O-vacancy defect near the interface between GeO2 and Ge(001), 2.1 Å into the amorphous GeO2 from interface 1, total charge 0, reaction: Ge-Ge + H2O → Ge-OH + H-Ge by RPBE (remark: one path at one site in one model; not checked against measurements) → energy change from the isolated neutral site and gaseous H2O to the initial state 0.70 eV, E_FS − E(site⁰) − E(H2O, gas) 1.52 eV